CaZn3O4 (No. 8) by r2SCAN shifted to the HSE06 gap → refractive index at long wavelengths 1.90, electronic permittivity 3.60, refractive index at 589 nm 1.96, birefringence at long wavelengths 0.024, birefringence at 589 nm 0.031, Abbe number 15
NaCeCu2Cl8 (No. 2) by r2SCAN+U → volume 27 Å³/atom
Li3La2CeS6 (No. 12) by r2SCAN shifted to the HSE06 gap → refractive index at 589 nm (perpendicular to the ab plane) 2.15, refractive index at 589 nm (along a) 2.25, refractive index at 589 nm (along b) 2.25
KLaHgSe3 (No. 63) by r2SCAN+rVV10 → computed least direct gap 1.65 eV, computed band gap with spin-orbit coupling 1.54 eV
C3H7N3O4S (No. 14) by HSE06 → computed least direct gap 6.31 eV, computed band gap with spin-orbit coupling 6.31 eV
Ti6PtSb (No. 200) by r2SCAN → magnetic moment 0.0 μB/atom
Ta14W (No. 136) by r2SCAN → states at Fermi level with spin-orbit coupling 0.66 per eV per atom, cohesive energy with spin-orbit coupling 7.54 eV/atom
Rb2LiSbCl6 (No. 225) by r2SCAN+rVV10 → volume 27 Å³/atom
Sc4FeGa12 (No. 229) by r2SCAN → formation energy -0.5 eV/atom
C48H26S2 (No. 5) by r2SCAN+rVV10 shifted to the HSE06 gap → computed onset above band gap 0.01 eV, onset of direct absorption at 10 per μm 2.76 eV, direct absorption at 589 nm 0.00 per μm, efficiency of an ideal solar cell 0.5 μm thick by direct absorption 8.4 %
Sr2Rh3PtBi4 (No. 115) by r2SCAN+rVV10 → interband ε2 (3 eV) 7.1, interband ε2 (5 eV) 8.1
Ca2Ni4InSb3 (P-4m2) by r2SCAN → unscreened plasma energy of free electrons 4.61 eV, least unscreened plasma energy over polarisations 4.40 eV, lowest plasmon 14.53 eV, plasmonic quality −ε1/ε2 at 633 nm 0.19, sunlight absorbed by an opaque piece 44 %, daylight through a 10 nm film 43 %
Tl2Pb2OsO6 (C2/m) by r2SCAN → electrons per atom (filled shells, Tl 6s) 1.7, band centre from the Fermi level (filled shells, Tl 6s) -4.91 eV, electrons per atom (filled shells, Tl 6p) 0.7, band centre from the Fermi level (filled shells, Tl 6p) -4.38 eV, electrons per atom (filled shells, Pb 6s) 1.7, band centre from the Fermi level (filled shells, Pb 6s) -7.24 eV
C32H26O8 (No. 2) by r2SCAN+rVV10 → formation energy -0.2 eV/atom
Li3Ba2MgBi4 (No. 115) by r2SCAN+rVV10 → wavelength (dip in reflectance) 690 nm, reflectance (dip in reflectance) 20 %
LiY2MnS5 (Cmc21) by r2SCAN → field gradient Vzz (Li) -0.031 ×10²¹ V/m², field gradient's asymmetry (Li) 0.28, quadrupole coupling size (Li) 0.030 MHz, highest NQR line (Li) 0.015 MHz, field gradient Vzz (Mn) 3.10 ×10²¹ V/m², field gradient's asymmetry (Mn) 0.22